DFT results

DD-PBE0 on HSE06 geometries predicts that W replacing Hf in m-HfO$_2$ (charge 0, spin 1, about C1 symmetry, nucleus: Hf with 7 O at 2.04 to 2.25 Å, 3.4 Å from the atom with the most spin) (remark: hardly checked against measurements for such a metal; the isotropic part lacks core polarization) has an isotropic hyperfine coupling constant of ¹⁷⁷Hf of 6.17 MHz and a ¹⁷⁷Hf anisotropic hyperfine parameter b (A∥ = a + 2b) of 0.23 MHz.